Calculated properties

Calculations on a freestanding Hf0.5Zr0.5O2 membrane with (011) faces and 8 cation layers, derived from the monoclinic P21/c polymorph (alternating Hf/Zr layers, 1 × (3 O → 2 N) substitution per face per 38 Å² cell) with r2SCAN+rVV10 (remark: not checked against measurements) yield a layer-resolved ECoN, cation layer 7 from the higher-E_vac surface of 6.1 and a layer-resolved ECoN, cation layer 8 from the higher-E_vac surface of 4.6.